Simulation summary

Formula; Symmetry; System; Functional; Remark; Specific surface energy [J/m^2]
AgAlSe2; P3m1; (11-20) surface, 7.4 Å film; optB88-vdW; doubtful: it includes the strain energy of another functional's geometry; 0.17
TiZn; P4/mmm; (101) surface, 9.0 Å film; LDA (VWN); doubtful: it includes the strain energy of another functional's geometry; 2.06
Mg5Rh6Bi(010) surface; Cmmm, #65; 13.2 Å thick film; GGA-PBEsol; -; 1.81
MoCo3(100) surface; Pmmn, #59; 8.0 Å thick film; optB88-vdW; doubtful: it includes the strain energy of another functional's geometry; 2.91
SrSn2Te3; C2/m; (010) surface, 20.5 Å film; HISS; doubtful: it includes the strain energy of another functional's geometry; 0.44
YScAgCu; P4mm; (110) surface, 7.2 Å film; r²SCAN; -; 1.19
indium bismuthide (InBi); P63mc, #186; (11-20)-oriented surface, 9.5 Å thick film; SOGGA; doubtful: it includes the strain energy of another functional's geometry; 0.28
Ni2VP3; Pmc21; (010) surface, 8.6 Å film; GGA-PBEsol; -; 2.13
InVSe2(11-20) surface; P-6m2, #187; 4.9 Å thick film; HSE; doubtful: it includes the strain energy of another functional's geometry; 0.63
SrAuP; P213; (001) surface, 9.8 Å film; r2SCAN+D4; -; 0.88
Ta2Co3Cu3(010) surface; Cm, #8; 9.0 Å thick film; GGA-PBEsol; -; 2.84
ScCuIn(10-10) surface; P-62m, #189; 6.3 Å thick film; MACE-MPA-0 (machine-learned potential); -; 1.24
Ti2RuCoSi2; Pmn21; (100) surface, 7.6 Å film; PET-OMat-S (machine-learned potential); -; 2.39
Cd5SSeTe3(010) surface; Cm, #8; 8.9 Å thick film; HISS; doubtful: it includes the strain energy of another functional's geometry; 0.28
dicalcium plumbide (Ca2Pb); Pnma, #62; (100)-oriented surface, 7.4 Å thick film; DFT-LDA; doubtful: it includes the strain energy of another functional's geometry; 0.78
MgIn2(10-10) surface; P-62m, #189; 9.7 Å thick film; r²SCAN; -; 0.52